DFT results

crystal	space group	functional	result
Mg$_4$MnO$_5$	C2/m, no. 12	r2SCAN+U	electron effective mass at 14° from [10$\bar{1}$] 0.36 m0; conduction-band effective mass normal to that direction 0.37 m0
LiTl3Pu2S6	C2/m	r2SCAN+rVV10	electron mass 9° off the a-axis 3.9 m0; effective mass of electrons at an angle of 9° to the normal of the ab plane 41 m0
C2H8Cl3CuN	P-1	r2SCAN+rVV10	electron mass 2° off the a-axis 2.9 m0; conduction-band effective mass 8° off the ac-plane normal 21 m0
InSbSe	Pm	r2SCAN+rVV10	electron m* (∥ b) 0.29 m0; electron mass 23° off the a-axis 0.30 m0; effective mass of electrons at an angle of 23° to the normal of the ab plane 0.62 m0
Sr$_3$Th$_2$HfP$_6$	C2/m, no. 12	r2SCAN+rVV10	electron effective mass at 12° from [10$\bar{1}$] 0.30 m0; conduction-band effective mass normal to that direction 0.25 m0
LaY$_5$N$_6$	C2/m, no. 12	r2SCAN	m$_e$* along [101] 0.22 m0; electron m* (∥ b) 0.23 m0; m$_e$* along [10$\bar{1}$] 0.27 m0
ScRhF6	R-3	r2SCAN	conduction-band effective mass parallel to the ab plane 1.9 m0; electron effective mass along c 1.7 m0
rhenium tribromide (ReBr$_3$)	R$\bar{3}$m, no. 166	r2SCAN+rVV10	conduction-band effective mass parallel to the ab plane 29 m0; electron effective mass along c 21 m0
K$_2$HgReCl$_8$	P2/m, no. 10	r2SCAN+rVV10	electron m* (∥ b) 1.4 m0; m$_e$* along [101] 2.6 m0
CoV$_5$(PO$_4$)$_6$	P1, no. 1	r2SCAN+U	electron effective mass at 15° from the b axis 36 m0
LaVON$_2$	P1, no. 1	r2SCAN	electron effective mass at 14° from the b axis 0.59 m0; electron effective mass at 13° from [1$\bar{1}$1] 1.9 m0; m$_n$* at 26° to the bc-plane normal 31 m0
NaGaSn$_2$Br$_6$	R3, no. 146	r2SCAN+rVV10	conduction-band effective mass parallel to the ab plane 1.2 m0; electron effective mass along c 0.92 m0